Computed values

compound  case  theory  remark  shortest Co–Si bond length between adsorbate and surface [angstrom]  minimum Co-Co bond length between adsorbate and surface [angstrom]  shortest N–Si bond length between adsorbate and surface [angstrom]  shortest C–Si bond length between adsorbate and surface [angstrom]  largest C-C bond length inside the adsorbate [angstrom]  maximum C–N bond distance in the adsorbate [angstrom]
Co(iPr-dad) adsorbed on Co/Si-terminated CoSi(100) precovered with 15.4 Si per nm²  1.56 nm² cell, iPr-dad: 1,4-diisopropyl-1,4-diazabutadiene  rev-vdW-DF2  the surface itself rearranges; the layer rearranges into a higher form than its reference, and a lower one may exist; the layer is metastable  2.27  2.77  1.73  2.42  1.53  1.47